amorphous SiO2 slab bearing 4.1 OH per square nanometer of surface, gain peak (mostly the O-H stretch of hydrogen-bonded OH bonded to Si; the lower in wavenumber of 2 such) in the infrared difference spectrum (after less before, reacting groups only, field normal to the surface, 20 cm-1 line width) of the step O-SiHCl2* + H2O → O-SiHCl(OH)* + HCl (earlier: SiHCl3 binds at O-H and loses Cl as HCl), cell area 1.5 nm² | r2SCAN+rVV10 (remark: such values missed their lab check in r2SCAN+rVV10; one small patch, and a learned potential made the glass; the product may have lower forms) | vibrational frequency in the harmonic approximation: 3212 cm⁻¹
β-Si3N4(0001) with surface densities of 6.0 nm⁻² for NH2 and 6.0 nm⁻² for NH, band of the symmetric N-H stretch of NH2 bonded to Hf (one mode per cell) at the reacting site after the step N-HfCl3* + NH3 → N-HfCl2(NH2)* + HCl (earlier: HfCl4 binds at N-H and loses Cl as HCl), cell area 1.5 nm² | r2SCAN+rVV10 (remark: such values missed their lab check in r2SCAN+rVV10; the product may have lower forms) | vibrational frequency in the harmonic approximation: 3441 cm⁻¹ | anharmonic wavenumber estimated from a Morse potential: 3283 cm⁻¹ | harmonic frequency with H replaced by D: 2489 cm⁻¹
Si(110) with adsorbed H covering the rest of the surface, band of the Si-H stretch of SiH bonded to Ge and two Si (one mode per cell) at the reacting site before the step Cl* + H* → HCl(g) (at two bonded surface atoms (Ge-Cl and Ge-H)), cell area 1.3 nm² | r2SCAN+rVV10 | vibrational frequency in the harmonic approximation: 2161 cm⁻¹ | anharmonic wavenumber estimated from a Morse potential: 2083 cm⁻¹ | harmonic frequency with H replaced by D: 1555 cm⁻¹
hydroxylated m-HfO2(-111) (2.3 terminal OH and 2.3 μ-OH per nm²), band of the skeletal bend at CH bonded to two C (mixed with the skeletal bend at C bonded to two C and N; the 2nd highest in wavenumber of 3 such; 2 modes per cell) at the reacting site after the step OH* + aniline → NHPh* + H2O, cell area 1.3 nm² | rev-vdW-DF2 (remark: such values missed their lab check in r2SCAN+rVV10; the product may have lower forms) | intensity-weighted ⟨ν̃_harm⟩: 592 cm⁻¹